According to PET-OMat-S (machine-learned potential), a neutral lead antisite on the sulfur site in MgPbSSe (P2/m, #10) (32-atom host supercell, chemical potentials taken from the elemental phases) has a formation enthalpy of 3.43 eV.

According to PBEsol, the (010) SrMn₂F₆ surface (C2/m, #12) (8.1 Å thick film) (remark: not the ground state) has a net spin moment of 1.11 μB/atom.

At the N12-SX level, a sheet of Hf₂ZrS₄Se₂ shows a calculated largest Eg near the Fermi energy of 1.905 eV and a calculated electronic gap between occupied and empty levels of 1.905 eV.

At the optB86b-vdW level, a neutral nickel vacancy (6-fold site) in AgNi₅Te₈ (I4̄m2, #119) (28-atom simulation cell) shows a DOS within ~0.4 eV of EF of 0.672 states/eV per atom.

According to PBEsol, the (110) SrH₄N₂ surface (I4₁/amd, #141) (9.6 Å thick film) has a calculated energy gap of 2.33 eV.

At the HSE06 level, the (101̄0) Zr₃RuRh₂ surface (P3̄m1, #164) (11.9 Å thick film) shows a DOS within ~0.2 eV of EF of 0.609 states/eV per atom.

According to HSE06, the (110) MoNiB₂ surface (P2₁/m, #11) (11.6 Å thick film) has a work function φ of 4.88 eV.

At the r2SCAN level, HfTiNi₂ (P2₁/m, #11) shows a cell length a of 5.152 angstrom, a unit-cell edge length b of 4.003 angstrom, a c-axis length of 6.184 angstrom, a density of 9.674 g cm⁻³, a mean nearest-neighbour (NN) spacing of 2.532 angstrom and an angle β between the conventional lattice vectors a and c of 112.3 deg.

At the r2SCAN level, the (112̄0) NiAgCu₂ surface (R3̄m, #166) (3.9 Å thick film) shows a work function φ of 4.37 eV.

At the LDA level, a sheet of InSb₂Se (R3m, #160) (3-layer slab) (remark: doubtful) shows a work function φ of 5.45 eV.

According to MACE-MPA-0 (machine-learned potential), a neutral magnesium vacancy in MgLaRh₄ (F4̄3m, #216) (24-atom host supercell, chemical potentials taken from the elemental phases) has a formation enthalpy of 1.79 eV.

According to r2SCAN, a neutral zinc vacancy (site 2 of 3) in MgZnSe₂ (P3m1, #156) (36-atom simulation cell) has an average outward relaxation of the first-neighbor shell around the defect of -0.002 angstrom and a largest displacement of a host atom of 0.058 angstrom.